Calculated properties

At the GGA-PBE level, an ultrathin sheet of Cu<sub>2</sub>Sb<sub>2</sub>Se<sub>5</sub> (+2% biaxial strain in its plane) shows a WF of 5.1 eV. According to PET-MAD-S 1.6 (machine-learned potential), Sn<sub>3</sub>Si<sub>4</sub>Ge<sub>7</sub> (R3m, no. 160) (remark: without LO-TO splitting) has a maximum zone-center phonon frequency (no LO-TO splitting) of 400 cm^-1. In the lab, unstrained ZrO2 (tetragonal, P42/nmc) shows a band gap of 5.8 eV. According to HSE06@PBE, tetragonal zirconium oxide (-1.2% biaxial strain in the (110) plane) has a computed bandgap energy of 6.0 eV. According to GGA-PBE, WAl<sub>3</sub>N<sub>4</sub> (P2/m, no. 10) has a volume of 9 A^3/atom.